DFT results

Compound  Space group  System  Theory  Remark  Result  measured
C3Te2  Cmce  at 2 GPa  HSE06+D3(BJ)  -  computed electronic band gap 0.0 eV  -
Ga5AlP2As4  Pmm2  +5.4% shear strain between [010] and [001]  r2SCAN  -  electron effective mass m* 0.18 mₑ  -
Mg2Y2O5  P63/mmc  on the lattice of Mg2Sc2O5  vdW-DF2  doubtful  directional harmonic mean hole mass ⟨1/mh*⟩⁻¹ 1.941 mₑ  -
Zn4Hg3Se3Te4  R3m  -  PBEsol  -  formation energy from the elements -0.3 eV/atom  -
TlAt  Fm-3m  -  r2SCAN  -  directional harmonic mean hole mass ⟨1/mh*⟩⁻¹ 0.354 mₑ; polycrystalline shear modulus in the Voigt-Reuss-Hill approximation 6.27 GPa; Young's modulus E in the Hill approximation 16.57 GPa; elastic constant C11 39.13 GPa; elastic constant C12 3.73 GPa  -
Mg2TaO3  Immm  on the lattice of Mg2VO3  PBEsol  doubtful: a missing or small moment may come from starting with too little spin, or none  computed electronic band gap 0.0 eV  -
hexagonal ZnTe  P63mc  +1.5% biaxial strain in the (11-20) plane  TASK  -  electron effective mass m* 0.15 mₑ  unstrained ZnTe (F-43m): electron mass = 0.12 m_e (average weighted mass)
NiAl2  Fm-3m  on the lattice of NiSi2  LDA  -  density of states within about 0.2 eV of the Fermi energy 0.383 states/eV per atom; mean magnitude of the group velocity on the Fermi surface 9.589 10⁵ m/s; maximum local spin moment 0.000 μ_B  -